Simulation summary

The (110) surface of ScNi2Al in Fm-3m (8.5 Å film) was studied in HSE06, where its theoretical band gap equals 0.00 eV. The (11-20) surface of TaNbInC in P-6m2 (6.3 Å film) was studied in r2SCAN, where its theoretical band gap equals 0.00 eV. Within GAM, the (11-20) LaZnAsN surface in P6_3mc (4.0 Å thick layer) is found to have a theoretical band gap of 0.00 eV. Within vdW-DF2, a slab cut parallel to the (110) plane of MgAuSb (thickness ≈ 11 Å, indices referred to the ordered cell, Cd substituted for the outermost Mg) is found to have a theoretical band gap of 0.00 eV.